Computed values

Au₂PbO₅ (space group C2/c, no. 15) was studied in r2SCAN+rVV10, where its density equals 11.16 g/cm³, its energy above competing phases equals 166 meV/atom, its cohesive energy equals 3.51 eV/atom and its states at Fermi level equals 0.04 per eV per atom.
Within r2SCAN, CrScBa₂N₄ (space group P-1, no. 2) is found to have a density of 5.15 g/cm³, an energy above competing phases of 165 meV/atom, a cohesive energy of 5.01 eV/atom and a states at Fermi level of 0.11 per eV per atom.
PbPtPr (space group F-43m, no. 216) was studied in r2SCAN, where its density equals 11.06 g/cm³, its energy above competing phases equals 62 meV/atom and its states at Fermi level equals 1.64 per eV per atom.
V11Mn8Al5 (space group P4/mmm) was studied in r2SCAN, where its density equals 5.68 g/cm³, its cohesive energy equals 4.25 eV/atom and its states at Fermi level equals 0.38 per eV per atom.
Within r2SCAN+rVV10, Y2BiO5 (space group P-1) is found to have a density of 6.76 g/cm³, an energy above competing phases of 28 meV/atom and a cohesive energy of 6.09 eV/atom.
Within r2SCAN, CaBaSi (space group Pnma, no. 62) is found to have a density of 3.44 g/cm³, an energy above competing phases of -39 meV/atom and a cohesive energy of 3.46 eV/atom.
Fe₃B₂ (space group P4/mbm, no. 127) was studied in r2SCAN, where its density equals 7.11 g/cm³, its energy above competing phases equals -2 meV/atom, its cohesive energy equals 5.53 eV/atom and its states at Fermi level equals 0.43 per eV per atom.
Within r2SCAN+rVV10, Rb2LiSc3S6 (space group R3m) is found to have a density of 3.10 g/cm³, an energy above competing phases of 31 meV/atom and a cohesive energy of 4.85 eV/atom.
Within r2SCAN+rVV10, NbBiSb₂Te₆ (space group P3, no. 143) is found to have a density of 6.81 g/cm³, an energy above competing phases of 46 meV/atom, a cohesive energy of 3.24 eV/atom and a states at Fermi level of 0.28 per eV per atom.
VPtSbS₆ (space group P-1, no. 2) was studied in r2SCAN+rVV10, where its density equals 5.05 g/cm³, its energy above competing phases equals 24 meV/atom and its cohesive energy equals 4.16 eV/atom.
Li₆NI₃ (space group Fm-3m, no. 225) was studied in r2SCAN, where its density equals 3.33 g/cm³, its energy above competing phases equals 35 meV/atom and its cohesive energy equals 2.80 eV/atom.
NbLi₃Te₄ (space group P-43m, no. 215) was studied in r2SCAN, where its density equals 3.55 g/cm³, its energy above competing phases equals 74 meV/atom and its cohesive energy equals 3.34 eV/atom.